La₃Ni₂B₂N₃ (space group I4/mmm); DFT (PBE); modulus of rigidity: 65 GPa; Young's modulus of elasticity: 169 GPa
BaHfCl₆ (space group R-3); r2SCAN+rVV10; modulus of rigidity: 7 GPa; Young's modulus of elasticity: 19 GPa
Pd₆In₂Si (space group P-62m); DFT (r2SCAN); modulus of rigidity: 35 GPa; Young's modulus of elasticity: 97 GPa
Th₃Cu₄Sn₂ (space group P-3m1); DFT (r2SCAN); modulus of rigidity: 34 GPa; Young's modulus of elasticity: 89 GPa
AuInSn (space group F-43m); DFT (r2SCAN); modulus of rigidity: 17 GPa; Young's modulus of elasticity: 48 GPa
Ce₂IrIn₈ (space group P4/mmm); DFT (PBE); modulus of rigidity: 39.2 GPa; Young's modulus of elasticity: 98 GPa
AuCu3-type LaTl₃; DFT (r2SCAN); modulus of rigidity: 22 GPa; Young's modulus of elasticity: 57 GPa
Li₄ScRhSn₂ (space group R3m); DFT (r2SCAN); modulus of rigidity: 33 GPa; Young's modulus of elasticity: 83 GPa
Li₂EuYbH₆ (space group P4/mmm); DFT (r2SCAN); modulus of rigidity: 55.7 GPa; Young's modulus of elasticity: 123 GPa
Sc7Ni2Te2 (space group Imm2), no spin; DFT (r2SCAN); modulus of rigidity: 39.4 GPa; Young's modulus of elasticity: 101 GPa
MoCr2C2N (space group R-3m); DFT (PBE); modulus of rigidity: 228 GPa; Young's modulus of elasticity: 558 GPa
Cs2HgGePo4 (space group I-42m); r2SCAN+rVV10; modulus of rigidity: 6.7 GPa; Young's modulus of elasticity: 17.8 GPa
Pd₆Tl₂B (space group Fm-3m); DFT (r2SCAN); modulus of rigidity: 25 GPa; Young's modulus of elasticity: 72 GPa
WCoSi (space group P4₁22), spin-unpolarized; DFT (r2SCAN); modulus of rigidity: 150 GPa; Young's modulus of elasticity: 386 GPa
LiRhAl₂ (space group Fm-3m); DFT (r2SCAN); modulus of rigidity: 66 GPa; Young's modulus of elasticity: 169 GPa
Mo2BP (space group P63/mmc); DFT (r2SCAN); modulus of rigidity: 123 GPa; Young's modulus of elasticity: 316 GPa